{"formula": "La2Au", "sg": "Pnma", "case": "(001) surface", "xc": "DFT-r2SCAN", "remark": "on (001), next to La", "barrier to splitting adsorbed NH3 in r2SCAN [eV]": 0.71, "energy of NH3's fragments side by side in r2SCAN [eV]": -2.05, "transition-state energy for splitting NH3 in r2SCAN [eV]": -0.061}
{"formula": "La4Bi2O", "sg": "I4/mmm", "case": "(001) surface", "xc": "DFT-r2SCAN", "remark": "on (001), next to La", "barrier to splitting adsorbed NH3 in r2SCAN [eV]": 1.50, "barrier to splitting gaseous NH3 in r2SCAN [eV]": 0.65, "transition-state energy for splitting NH3 in r2SCAN [eV]": 0.651}
{"formula": "inverse Heusler Fe2CoSi", "case": "(110)-oriented surface", "xc": "DFT-r2SCAN", "remark": "on (110), nearest to Fe", "barrier to splitting adsorbed NH3 in r2SCAN [eV]": 1.01, "barrier to splitting gaseous NH3 in r2SCAN [eV]": 0.15, "transition-state energy for splitting NH3 in r2SCAN [eV]": 0.152}
{"formula": "GdHg5", "sg": "Cmmm, orthorhombic", "case": "(010)-oriented surface", "xc": "DFT-r2SCAN", "remark": "on (010), next to Hg", "barrier to splitting adsorbed NH3 in r2SCAN [eV]": 2.18, "barrier to splitting gaseous NH3 in r2SCAN [eV]": 1.96, "transition-state energy for splitting NH3 in r2SCAN [eV]": 1.961}
{"formula": "CaSmGa", "sg": "Pnma, orthorhombic", "case": "(210)-oriented surface", "xc": "DFT-r2SCAN", "remark": "on (210), N next to Ca and Sm, H to Sm", "barrier to splitting adsorbed NH3 in r2SCAN [eV]": 0.53, "transition-state energy for splitting NH3 in r2SCAN [eV]": -0.345}
{"formula": "ScGa", "sg": "Cmcm", "case": "(010) surface", "xc": "DFT-r2SCAN", "remark": "on (010), N next to Sc, H to Ga and Sc", "barrier to splitting adsorbed NH3 in r2SCAN [eV]": 0.98, "energy of NH3's fragments side by side in r2SCAN [eV]": -1.23, "transition-state energy for splitting NH3 in r2SCAN [eV]": -0.022}
{"formula": "NiZnGa4", "sg": "I4/mcm", "case": "(110) surface", "xc": "DFT-r2SCAN", "remark": "on the second side of (110), N next to Ga, H to Ni", "barrier to splitting adsorbed NH3 in r2SCAN [eV]": 1.24, "barrier to splitting gaseous NH3 in r2SCAN [eV]": 0.69, "energy of NH3's fragments side by side in r2SCAN [eV]": 0.07, "transition-state energy for splitting NH3 in r2SCAN [eV]": 0.693}
{"formula": "ErCoSi", "sg": "Pnma", "case": "(101) surface", "xc": "DFT-r2SCAN", "remark": "on (101), N next to Er, H to Co and Er", "barrier to splitting adsorbed NH3 in r2SCAN [eV]": 0.50, "transition-state energy for splitting NH3 in r2SCAN [eV]": -0.514}
{"formula": "MnGa", "sg": "R-3m, rhombohedral", "case": "(11-20)-oriented surface", "xc": "DFT-r2SCAN", "remark": "on (11−20), next to Mn", "barrier to splitting adsorbed NH3 in r2SCAN [eV]": 1.19, "barrier to splitting gaseous NH3 in r2SCAN [eV]": 0.25, "transition-state energy for splitting NH3 in r2SCAN [eV]": 0.246}
{"formula": "NaCuZnGa3", "sg": "C2/m", "case": "(010) surface", "xc": "DFT-r2SCAN", "remark": "on the NaGa side of (010), N next to Na, H to Ga and Na", "barrier to splitting adsorbed NH3 in r2SCAN [eV]": 1.31, "barrier to splitting gaseous NH3 in r2SCAN [eV]": 0.79, "energy of NH3's fragments side by side in r2SCAN [eV]": 0.04, "transition-state energy for splitting NH3 in r2SCAN [eV]": 0.79}
{"formula": "Th5Pb4", "sg": "P6_3/mcm, hexagonal", "case": "(11-22)-oriented surface", "xc": "DFT-r2SCAN", "remark": "on (11−22), next to Th", "barrier to splitting adsorbed NH3 in r2SCAN [eV]": 0.66, "transition-state energy for splitting NH3 in r2SCAN [eV]": -0.4, "energy of NH3's fragments side by side in r2SCAN [eV]": -2.54}
{"formula": "Hf2ZrC2", "sg": "R-3m, rhombohedral", "case": "(0001)-oriented surface", "xc": "DFT-r2SCAN", "remark": "on (0001), next to Hf", "barrier to splitting adsorbed NH3 in r2SCAN [eV]": 0.27, "energy of NH3's fragments side by side in r2SCAN [eV]": -3.59, "transition-state energy for splitting NH3 in r2SCAN [eV]": -0.696}
{"formula": "Mn2Co3Ga", "sg": "Cmmm, orthorhombic", "case": "(010)-oriented surface", "xc": "DFT-r2SCAN", "remark": "on (010), nearest to Co and Mn", "barrier to splitting adsorbed NH3 in r2SCAN [eV]": 0.93, "barrier to splitting gaseous NH3 in r2SCAN [eV]": 0.16, "energy of NH3's fragments side by side in r2SCAN [eV]": -0.94, "transition-state energy for splitting NH3 in r2SCAN [eV]": 0.158}
{"formula": "Ti5Se4", "sg": "I4/m, tetragonal", "case": "(110)-oriented surface", "xc": "DFT-r2SCAN", "remark": "on (110), next to Ti", "barrier to splitting adsorbed NH3 in r2SCAN [eV]": 1.57, "barrier to splitting gaseous NH3 in r2SCAN [eV]": 0.58, "energy of NH3's fragments side by side in r2SCAN [eV]": -0.46, "transition-state energy for splitting NH3 in r2SCAN [eV]": 0.58}
{"formula": "Ho4SiTe3", "sg": "Cmmm, orthorhombic", "case": "(201)-oriented surface", "xc": "DFT-r2SCAN", "remark": "on (201), N next to Ho, H to Ho and Si", "barrier to splitting adsorbed NH3 in r2SCAN [eV]": 1.05, "energy of NH3's fragments side by side in r2SCAN [eV]": -0.71, "transition-state energy for splitting NH3 in r2SCAN [eV]": -0.034}
{"formula": "La3Ag4Sn4", "sg": "Immm, orthorhombic", "case": "(121)-oriented surface", "xc": "DFT-r2SCAN", "remark": "on (121), N next to La, H to La and Sn", "barrier to splitting adsorbed NH3 in r2SCAN [eV]": 1.22, "barrier to splitting gaseous NH3 in r2SCAN [eV]": 0.21, "energy of NH3's fragments side by side in r2SCAN [eV]": -0.18, "transition-state energy for splitting NH3 in r2SCAN [eV]": 0.207}
{"formula": "TiNb4C4", "sg": "I4/m, tetragonal", "case": "(001)-oriented surface", "xc": "DFT-r2SCAN", "remark": "on (001), next to Nb", "barrier to splitting adsorbed NH3 in r2SCAN [eV]": 1.11, "barrier to splitting gaseous NH3 in r2SCAN [eV]": 0.15, "transition-state energy for splitting NH3 in r2SCAN [eV]": 0.148}
{"formula": "ordered ZrSb0.5P0.5", "sg": "P6_3/mmc, hexagonal", "case": "(10-10)-oriented surface", "xc": "DFT-r2SCAN", "remark": "on (10−10), N next to Zr, H to Sb and Zr", "barrier to splitting adsorbed NH3 in r2SCAN [eV]": 1.49, "barrier to splitting gaseous NH3 in r2SCAN [eV]": 0.32, "energy of NH3's fragments side by side in r2SCAN [eV]": -0.01, "transition-state energy for splitting NH3 in r2SCAN [eV]": 0.319}
{"formula": "Y5GeTe4", "sg": "I4/m, tetragonal", "case": "(001)-oriented surface", "xc": "DFT-r2SCAN", "remark": "on (001), N next to Y, H to Ge and Y", "barrier to splitting adsorbed NH3 in r2SCAN [eV]": 1.22, "barrier to splitting gaseous NH3 in r2SCAN [eV]": 0.19, "transition-state energy for splitting NH3 in r2SCAN [eV]": 0.188}
{"formula": "EuPb", "sg": "P4/mmm, tetragonal", "case": "(110)-oriented surface", "xc": "DFT-r2SCAN", "remark": "on (110), N next to Eu, H to Eu and Pb", "barrier to splitting adsorbed NH3 in r2SCAN [eV]": 1.37, "barrier to splitting gaseous NH3 in r2SCAN [eV]": 0.59, "transition-state energy for splitting NH3 in r2SCAN [eV]": 0.591}
{"formula": "MgTiNi", "sg": "P4/nmm, tetragonal", "case": "(001)-oriented surface", "xc": "DFT-r2SCAN", "remark": "on (001), N next to Mg, H to Mg and Ni", "barrier to splitting adsorbed NH3 in r2SCAN [eV]": 1.31, "barrier to splitting gaseous NH3 in r2SCAN [eV]": 0.60, "transition-state energy for splitting NH3 in r2SCAN [eV]": 0.6}
{"formula": "CeZnSbO", "sg": "P4/nmm, tetragonal", "case": "(102)-oriented surface", "xc": "DFT-r2SCAN", "remark": "on (102), N next to Ce, H to O", "barrier to splitting adsorbed NH3 in r2SCAN [eV]": 1.01, "barrier to splitting gaseous NH3 in r2SCAN [eV]": 0.23, "energy of NH3's fragments side by side in r2SCAN [eV]": 0.12, "transition-state energy for splitting NH3 in r2SCAN [eV]": 0.234}
{"formula": "SrCu2Ga", "sg": "R-3m, rhombohedral", "case": "(0001)-oriented surface", "xc": "DFT-r2SCAN", "remark": "on the Sr side of (0001), next to Sr", "barrier to splitting adsorbed NH3 in r2SCAN [eV]": 0.89, "barrier to splitting gaseous NH3 in r2SCAN [eV]": 0.25, "energy of NH3's fragments side by side in r2SCAN [eV]": -2.00, "transition-state energy for splitting NH3 in r2SCAN [eV]": 0.251}
{"formula": "Zr3Mn4Ge4", "sg": "Immm", "case": "(121) surface", "xc": "DFT-r2SCAN", "remark": "on (121), N next to Mn and Zr, H to Zr", "barrier to splitting adsorbed NH3 in r2SCAN [eV]": 0.96, "transition-state energy for splitting NH3 in r2SCAN [eV]": -0.288}
{"formula": "Sc3Ge7", "sg": "Cmmm, orthorhombic", "case": "(010)-oriented surface", "xc": "DFT-r2SCAN", "remark": "on the Sc side of (010), N next to Sc, H to Ge and Sc", "barrier to splitting adsorbed NH3 in r2SCAN [eV]": 1.24, "barrier to splitting gaseous NH3 in r2SCAN [eV]": 0.27, "transition-state energy for splitting NH3 in r2SCAN [eV]": 0.273}
{"formula": "ScNi2Ga", "sg": "Fm-3m", "case": "(110) surface", "xc": "DFT-r2SCAN", "remark": "on (110), N next to Sc, H to Ni and Sc", "barrier to splitting adsorbed NH3 in r2SCAN [eV]": 0.95, "energy of NH3's fragments side by side in r2SCAN [eV]": -2.05, "transition-state energy for splitting NH3 in r2SCAN [eV]": -0.147}
{"formula": "Sr2Zn5Si3", "sg": "P4mm, tetragonal", "case": "(112)-oriented surface", "xc": "DFT-r2SCAN", "remark": "on the Si side of (112), N nearest to Zn, H to Si", "barrier to splitting adsorbed NH3 in r2SCAN [eV]": 1.32, "barrier to splitting gaseous NH3 in r2SCAN [eV]": 0.49, "transition-state energy for splitting NH3 in r2SCAN [eV]": 0.494}
{"formula": "Y3Ga9Al2", "sg": "Immm", "case": "(001) surface", "xc": "DFT-r2SCAN", "remark": "on (001), N next to Y, H to Ga and Y", "barrier to splitting adsorbed NH3 in r2SCAN [eV]": 1.37, "barrier to splitting gaseous NH3 in r2SCAN [eV]": 0.29, "energy of NH3's fragments side by side in r2SCAN [eV]": -0.45, "transition-state energy for splitting NH3 in r2SCAN [eV]": 0.286}
{"formula": "CaCo2Si3", "sg": "I4/mmm, tetragonal", "case": "(001)-oriented surface", "xc": "DFT-r2SCAN", "remark": "on the first side of (001), N next to Ca and Co, H to Co", "barrier to splitting adsorbed NH3 in r2SCAN [eV]": 0.60, "transition-state energy for splitting NH3 in r2SCAN [eV]": -0.18, "energy of NH3's fragments side by side in r2SCAN [eV]": -2.15}
{"formula": "FeNiAs4", "sg": "P2/m, monoclinic", "case": "(110)-oriented surface", "xc": "DFT-r2SCAN", "remark": "on (110), N next to Fe, H to As", "barrier to splitting adsorbed NH3 in r2SCAN [eV]": 1.38, "barrier to splitting gaseous NH3 in r2SCAN [eV]": 0.60, "energy of NH3's fragments side by side in r2SCAN [eV]": 0.41, "transition-state energy for splitting NH3 in r2SCAN [eV]": 0.604}
{"formula": "Ti3CN2", "sg": "Immm, orthorhombic", "case": "(010)-oriented surface", "xc": "DFT-r2SCAN", "remark": "on (010), N next to Ti, H to C and Ti", "barrier to splitting adsorbed NH3 in r2SCAN [eV]": 1.03, "barrier to splitting gaseous NH3 in r2SCAN [eV]": 0.31, "transition-state energy for splitting NH3 in r2SCAN [eV]": 0.31}
{"formula": "Co2TiGe", "sg": "Fm-3m", "case": "(110) surface", "xc": "DFT-r2SCAN", "remark": "on (110), next to Ti", "barrier to splitting adsorbed NH3 in r2SCAN [eV]": 0.81, "transition-state energy for splitting NH3 in r2SCAN [eV]": -0.397}